Calculated properties

Within PBEsol, the (100) surface of MgCuZn2Se4 in I-42m (5.6 Å film) is found to have a DOS near E_F (about ±0.2 eV) of 0.375 states/eV per atom. SrAg3Ga in I4mm was studied in optB88-vdW, where its DOS near E_F (about ±0.2 eV) equals 0.473 states/eV per atom. Within PBEsol, MoMnFeGa(110) in F-43m (thickness t = 6.1 Å) is found to have a DOS near E_F (about ±0.2 eV) of 0.923 states/eV per atom, a spin polarisation in the vicinity of the Fermi level of -11.58 % and a largest local spin magnetic moment μ_spin of 2.869 Bohr magnetons. Mn4GeS8(001) in F-43m (thickness t = 13.9 Å) was studied in r2SCAN+rVV10, where its DOS near E_F (about ±0.2 eV) equals 0.402 states/eV per atom, its spin polarisation in the vicinity of the Fermi level equals 80.81 % and its largest local spin magnetic moment μ_spin equals 3.892 Bohr magnetons. Within PBEsol, HfInSe2(11-20) in R3m (thickness t = 3.6 Å) is found to have a DOS near E_F (about ±0.2 eV) of 0.414 states/eV per atom. BaMgAuAg(11-20) in R3m (thickness t = 7.1 Å) was studied in r2SCAN+SOC (remark: doubtful), where its DOS near E_F (about ±0.2 eV) equals 0.505 states/eV per atom. Within PBEsol, a (100) slab of TaNb8 (thickness ≈ 10 Å, Cr substituted for the outermost Nb) (remark: doubtful) is found to have a DOS near E_F (about ±0.2 eV) of 1.204 states/eV per atom. SrMgZn2Si2 in P-3m1 was studied in WC, where its DOS near E_F (about ±0.2 eV) equals 0.173 states/eV per atom. The (001) surface of Pd4Ag in Immm (20.8 Å film) was studied in rVV10, where its DOS near E_F (about ±0.2 eV) equals 1.778 states/eV per atom. Within PBEsol, a (100) slab of Mo2RuNi (~8 Å slab cut parallel to {110} of the tetragonal parent structure, with Ag occupying the outermost Ni sites) is found to have a DOS near E_F (about ±0.2 eV) of 1.014 states/eV per atom. Within r2SCAN, a (110) slab of CaMgY2 (approximately 8 Å thick, indexed in the ordered unit cell, with Na on the outermost Ca sites) is found to have a DOS near E_F (about ±0.2 eV) of 1.239 states/eV per atom. WIr(110) in P4/mmm (thickness t = 7.8 Å) was studied in WC, where its DOS near E_F (about ±0.2 eV) equals 0.963 states/eV per atom. Ca4Ga2N(110) in I41/amd (thickness t = 8.4 Å) was studied in WC, where its DOS near E_F (about ±0.2 eV) equals 0.422 states/eV per atom. HfCoAl(10-10) in P-62m (thickness t = 5.9 Å) was studied in BLYP (remark: doubtful), where its DOS near E_F (about ±0.2 eV) equals 0.951 states/eV per atom. Within r2SCAN, VCo4Al5(101) in P4/mmm (thickness t = 8.3 Å) (remark: doubtful) is found to have a DOS near E_F (about ±0.2 eV) of 0.378 states/eV per atom, a spin polarisation in the vicinity of the Fermi level of 9.83 % and a largest local spin magnetic moment μ_spin of 1.716 Bohr magnetons. Within r2SCAN+SOC, the (101) surface of Ti4Pd in I4/mmm (9.1 Å film) is found to have a DOS near E_F (about ±0.2 eV) of 1.276 states/eV per atom.